1. ruthenium thermal ALD on Ru(10-15), metal precursor dicarbonyl(cyclopentadienyl)(ethyl)ruthenium(II), co-reactant H2, doses: 10 Pa for 2 s then 100 Pa for 10 s, with 5 s purges: a mean-field microkinetic model on optB88-vdW//rev-vdW-DF2 (worse than guessing on published processes) (remark: this model missed its lab check; every site acts as a step edge in the model; the precursor already loosens a ligand as it lands; the model has no sink for the precursor's carbon, so any that stays limits growth; no growth of Ru, with solid C favoured; that may be false, as this functional puts deposition too far uphill; not yet steady) net Ru growth per cycle at 200 °C 0.00 atoms/nm²